formula  symmetry  case  method  remark  result
In5Se  C2/m, monoclinic  -  RPBE  relaxed again to a c axis 7% longer than its try's  hydrogen adsorption energy calculated with the RPBE functional 0.41 eV; ΔE_H* − ΔE_OH* from RPBE 0.33 eV
Fe2CoB2 (201) surface  P4/mbm, tetragonal  -  RPBE  -  hydrogen adsorption energy calculated with the RPBE functional -0.33 eV; sulfur adsorption energy calculated with the RPBE functional -1.55 eV; hydrogen adsorption energy minus sulfur adsorption energy calculated with the RPBE functional 1.21 eV
Y3GaO  Cmcm  (010) surface  RPBE  -  hydrogen adsorption energy calculated with the RPBE functional -0.92 eV
Mg2Pd4CdTl (201) surface  Pbam, orthorhombic  -  RPBE  -  hydrogen adsorption energy calculated with the RPBE functional -0.29 eV
SrNi3B  Imma  (011) surface  RPBE  -  hydrogen adsorption energy calculated with the RPBE functional -0.60 eV
Pd13Zn3 (102) surface  I4/mmm, tetragonal  -  RPBE  -  hydrogen adsorption energy calculated with the RPBE functional -0.37 eV
Zr3Ti2Ga3 (0001) surface  P6_3/mcm, hexagonal  -  RPBE  -  hydrogen adsorption energy calculated with the RPBE functional -1.183 eV
DyZrSb  I4/mmm  (001) surface  RPBE  -  hydrogen adsorption energy calculated with the RPBE functional -0.32 eV; chlorine adsorption energy calculated with the RPBE functional -2.32 eV; hydrogen adsorption energy minus chlorine adsorption energy calculated with the RPBE functional 2.00 eV
LaRhSn (11-21) surface  P-62m, hexagonal  -  RPBE  -  hydrogen adsorption energy calculated with the RPBE functional -0.29 eV; adsorption energy of CO calculated with the RPBE functional -1.429 eV; ΔE_H* − ΔE_CO* from RPBE 1.14 eV
ZrTaC (100) surface  C2/m, monoclinic  -  RPBE  -  hydrogen adsorption energy calculated with the RPBE functional -1.288 eV
Pt3S4  R-3m  (0001) surface  RPBE  -  hydrogen adsorption energy calculated with the RPBE functional 0.38 eV; adsorption energy of OOH calculated with the RPBE functional 4.497 eV; ΔE_H* − ΔE_OOH* from RPBE -4.12 eV
PdZnIn (130) surface  Cmcm, orthorhombic  -  RPBE  relaxed again to a volume 9% larger than its try's  hydrogen adsorption energy calculated with the RPBE functional 0.15 eV; adsorption energy of OH calculated with the RPBE functional 0.05 eV; ΔE_H* − ΔE_OH* from RPBE 0.10 eV